TlGaSeTe [#187]
functional: DFT (LDA)
remark: doubtful
C44: 9.11 GPa
Hill-averaged Poisson ratio: 0.297

Zn₄SSe₂Te [#156]
functional: SevenNet-0 (machine-learned potential)
C44: 17.32 GPa
Hill-averaged Poisson ratio: 0.343
longitudinal sound velocity v_l (polycrystalline): 4.040 km s⁻¹
polycrystalline shear wave velocity: 1.977 km s⁻¹
elastic Debye temperature θ_D: 228.6 K